Simulation summary

- amorphous Ga–Ge–Te–S (20 at.% Ga, 37 at.% Ge, 13 at.% Te and 30 at.% S): r²SCAN with HSE06's shift (remark: a learned potential made the glass; this method failed a lab check: Tauc gap, between like materials) calculated Tauc gap 0.865 eV
- amorphous Si-Al-O-N (cation ratio Si:Al = 92:8, N/(N+O) = 0.45): r²SCAN+rVV10 (remark: a learned potential made the glass) density 2.730 g/cm³, Young's modulus 154 GPa, mean coordination of the cations 4.01, mean bond length 1.698 Å, formation energy -2.01 eV/atom
- amorphous Hf0.54Si0.37Al0.09Ox: r²SCAN with HSE06's shift (remark: a learned potential made the glass) calculated Tauc gap 5.89 eV, refractive index at 633 nm 1.828
- amorphous Si0.39Sr0.39Mg0.22Ox: r2SCAN meta-GGA (remark: a learned potential made the glass) formation energy -3.103 eV/atom
- amorphous Si88Sr12 oxynitride with 26% N: r2SCAN meta-GGA (remark: a learned potential made the glass) static dielectric constant 6.02
- amorphous Fe–W–B (74 at.% Fe, 14 at.% W and 12 at.% B): r2SCAN meta-GGA (remark: a learned potential made the glass) density 9.727 g/cm³, mean coordination 12.4, mean bond length 2.561 Å, formation energy 0.168 eV/atom
- amorphous Zr-doped HfO2 (15 cation % Zr): r²SCAN with HSE06's shift (remark: a learned potential made the glass) calculated Tauc gap 5.32 eV, refractive index at 633 nm 2.108
- amorphous TiZrOx (Ti:Zr = 62:38): r²SCAN+rVV10 (remark: a learned potential made the glass) density 4.588 g/cm³, Young's modulus 134 GPa, mean coordination of the cations 6.08, mean bond length 2.027 Å, formation energy -3.44 eV/atom
- amorphous Hf-Y-O-N (cation ratio Hf:Y = 87:13, N/(N+O) = 0.23): r2SCAN meta-GGA (remark: a learned potential made the glass) static dielectric constant 19.9
- amorphous Ge–Te–Se (32 at.% Ge, 10 at.% Te and 58 at.% Se): r²SCAN with HSE06's shift (remark: a learned potential made the glass; this method failed a lab check: Tauc gap, between like materials) calculated Tauc gap 1.32 eV
- amorphous AlHfOx (Al:Hf = 95:5): r²SCAN with HSE06's shift (remark: a learned potential made the glass) calculated Tauc gap 5.81 eV, refractive index at 633 nm 1.701
- amorphous La0.52Ti0.31Hf0.17Ox: r2SCAN meta-GGA (remark: a learned potential made the glass) static dielectric constant 23.9
- amorphous Al39Hf34Sr27 oxynitride with 25% N: r²SCAN+rVV10 (remark: a learned potential made the glass) density 5.826 g/cm³, Young's modulus 107 GPa, mean coordination of the cations 5.23, mean bond length 2.178 Å, formation energy -2.89 eV/atom
- amorphous HfYZrOx (Hf:Y:Zr = 78:15:7): r2SCAN meta-GGA (remark: a learned potential made the glass) static dielectric constant 17.7
- amorphous Hf57Si43 oxynitride with 12% N: r²SCAN+rVV10 (remark: a learned potential made the glass) density 6.566 g/cm³, Young's modulus 121 GPa, mean coordination of the cations 5.29, mean bond length 1.968 Å, formation energy -3.11 eV/atom
- amorphous As16Ge7Se77: r²SCAN with HSE06's shift (remark: a learned potential made the glass) refractive index at 1550 nm 2.692
- amorphous Si:H (36 at.% H, 1.989 g/cm3): r²SCAN with HSE06's shift (remark: a learned potential made the glass; this method failed a lab check: refractive index) refractive index at 633 nm 3.306
- amorphous Si-Al-O-N (cation ratio Si:Al = 70:30, N/(N+O) = 0.3): r²SCAN with HSE06's shift (remark: a learned potential made the glass) calculated Tauc gap 5.60 eV, refractive index at 633 nm 1.701
- amorphous Si–As–Se (23 at.% Si, 10 at.% As and 67 at.% Se): r²SCAN+rVV10 (remark: a learned potential made the glass) density 3.612 g/cm³, Young's modulus 12.4 GPa, mean coordination 2.56, mean bond length 2.326 Å, formation energy -0.288 eV/atom
- amorphous SiMgZrOx (Si:Mg:Zr = 79:16:5): r²SCAN with HSE06's shift (remark: a learned potential made the glass) calculated Tauc gap 6.25 eV, refractive index at 633 nm 1.526
- amorphous Si-Al-O-N (cation ratio Si:Al = 77:23, N/(N+O) = 0.68): r²SCAN with HSE06's shift (remark: a learned potential made the glass) calculated Tauc gap 4.83 eV, refractive index at 633 nm 1.914
- amorphous Ge34Se43Te23: r²SCAN+rVV10 (remark: a learned potential made the glass) density 4.698 g/cm³, Young's modulus 19.2 GPa, mean coordination 2.68, mean bond length 2.475 Å, formation energy -0.109 eV/atom
- amorphous arsenic-sulfur (30 at.% As and 70 at.% S): r2SCAN meta-GGA (remark: a learned potential made the glass) static dielectric constant 7.62
- amorphous Nb0.61Ti0.39Ox: r²SCAN with HSE06's shift (remark: a learned potential made the glass) calculated Tauc gap 4.13 eV, refractive index at 633 nm 2.298
- amorphous Zr0.63Al0.24Si0.13Ox: r²SCAN+rVV10 (remark: a learned potential made the glass) density 4.630 g/cm³, Young's modulus 123 GPa, mean coordination of the cations 5.76, mean bond length 2.028 Å, formation energy -3.46 eV/atom
- amorphous Ge–As–Se (15 at.% Ge, 7 at.% As and 78 at.% Se): r²SCAN+rVV10 (remark: a learned potential made the glass) density 4.198 g/cm³, Young's modulus 12.6 GPa, mean coordination 2.37, mean bond length 2.382 Å, formation energy -0.0683 eV/atom
- amorphous As27Se65S8: r²SCAN+rVV10 (remark: a learned potential made the glass) density 4.226 g/cm³, Young's modulus 14.0 GPa, mean coordination 2.27, mean bond length 2.389 Å, formation energy 0.00708 eV/atom
- amorphous Ga–Ge–Se (10 at.% Ga, 49 at.% Ge and 41 at.% Se): r2SCAN meta-GGA (remark: a learned potential made the glass) static dielectric constant 19.2
- amorphous Hf-Si-Al-O-N (cation ratio Hf:Si:Al = 80:11:9, N/(N+O) = 0.5): r2SCAN meta-GGA (remark: a learned potential made the glass) static dielectric constant 23.4
- amorphous Bi0.67Zr0.28Ti0.05Ox: r²SCAN+rVV10 (remark: a learned potential made the glass) density 7.210 g/cm³, Young's modulus 54.0 GPa, mean coordination of the cations 5.39, mean bond length 2.216 Å, formation energy -2.13 eV/atom
- amorphous Zn65Ga20Ge15 oxide: r²SCAN+rVV10 (remark: a learned potential made the glass) density 5.298 g/cm³, Young's modulus 91.3 GPa, mean coordination of the cations 4.30, mean bond length 1.936 Å, formation energy -1.71 eV/atom
- amorphous Si0.7Mg0.3Ox: a learned potential density 2.395 g/cm³, number density 71.92 atoms/nm³, mean coordination of the cations 4.185